Computed values

DFT-LDA run on bilayer of GaSe-type GaInSe2 (Se-Ga-In-Se from the bottom) on ZrSe2 in AbC BaaB stacking, site letters run upward, cations lowercase and anions uppercase, layers constrained to equal in-plane lattice constants (remark: not checked against measurements) finished: valence band maximum relative to the vacuum above = -6.049 eV, conduction band minimum relative to the vacuum above = -5.712 eV
HSE06 on r2SCAN+rVV10 geometries run on monolayer AgLaP2S6 with a CuInP2S6-type structure, relaxed from a polar start, dipole pointing down (remark: not checked against measurements; another form is lower than the polar one) finished: valence band maximum relative to the vacuum above (at M) = -7.115 eV, conduction band minimum relative to the vacuum above (at K) = -3.739 eV